ZrSi2 in Fddd; r2SCAN+rVV10; calculated band gap E$_{g}$ 0.00 eV [measured: ZrSi2 (Cmcm): band gap 0 eV (metallic, no gap)]
IrPdNi2Si4 in Pm; DFT-PBEsol; V/N 13.1 A^3/atom
Co2Ni in Cm, +3% uniaxial strain along [001]; DFT-PBEsol; net spin moment 1.30 μB/atom
B$_{2}$Te$_{5}$ in I4/m, no. 87; DFT (LDA); incompressibility 31 GPa
LuBiAl$_{2}$O$_{6}$ in P4/mmm, no. 123; DFT (LDA); elastic stiffness coefficient c$_{33}$ 394.8 GPa; elastic stiffness coefficient c$_{44}$ 152.4 GPa
InGaAsBi in Pmm2, no. 25; DFT-r2SCAN (remark: doubtful); average DOS within approximately ±0.2 eV of the Fermi level 0.036 states/eV per atom
WVO$_{4}$ in Pmma, no. 51, [100] axis strained uniaxially by +0.5%; DFT-PBE; calculated band gap E$_{g}$ 0.00 eV
CuSiO3 in Pmn21; SevenNet-l3i5 (machine-learned potential); formation energy from the elements -1.67 eV/atom
ordered W$_{0.75}$Mo$_{0.25}$S$_{1.5}$Se$_{0.5}$ in Imm2, no. 44; PBE+D3(BJ); calculated direct band gap 1.186 eV
GeSbSe in Pnna, no. 52, ε$_{biax}$ = +0.75% in the (001) plane; PBE+D3(BJ); V/N 28.9 A^3/atom
AlB$_{3}$N$_{4}$ in Pmm2, no. 25; PBE+D3(BJ); V/N 10.3 A^3/atom
GeSi3 in P-4m2, +3.6% biaxial strain in the (100) plane, other dimensions held; PET-OMAD-S (machine-learned potential); lowest Γ-point phonon frequency excluding acoustic modes (imaginary reported as negative) 128.8 cm^-1